monoclinic Rb$_3$PuO$_4$ (space group P2/c, No. 13) was studied in r2SCAN shifted to the HSE06 gap, where its onset of direct absorption at 1 per μm equals 2.87 eV, its theoretical onset above band gap equals 0.08 eV, its onset of direct absorption at 10 per μm equals 4.64 eV, its direct absorption at 589 nm equals 0.00 per μm and its efficiency of an ideal solar cell 0.5 μm thick by direct absorption equals 5.1 %.
Within r2SCAN meta-GGA, tetragonal Hf$_3$NbZn$_{12}$ (space group P4/mmm, No. 123) is found to have a colour CIELAB (L*) of 72, a colour CIELAB (a*) of 5, a colour CIELAB (b*) of 2 and a colour CIELAB (C*) of 5.
Within r2SCAN meta-GGA, V5Cr4Pd (space group P4/mmm) is found to have a states at the Fermi level per eV per atom of its element (V 3d) of 0.99, a states at the Fermi level per eV per atom of its element (Cr 3d) of 0.49 and a states at the Fermi level per eV per atom of its element (Pd 4d) of 0.38.
tetragonal Ca$_2$ScIr$_4$Ge$_3$ (space group P$\bar{4}$m2, No. 115) was studied in r2SCAN meta-GGA, where its mean Bader charge (Ca) equals 1.43 e, its mean Bader charge (Sc) equals 1.54 e, its mean Bader charge (Ir) equals -1.22 e and its mean Bader charge (Ge) equals 0.16 e.